1. Ta$_{3}$Mo$_{3}$ZnGe in No. 146: PET-OMAD-S (machine-learned potential) lowest optical phonon at the zone centre (negative if imaginary) 102.5 cm⁻¹
2. NbReSi$_{4}$ in No. 12: PET-OMAD-S (machine-learned potential) lowest optical phonon at the zone centre (negative if imaginary) 144.5 cm⁻¹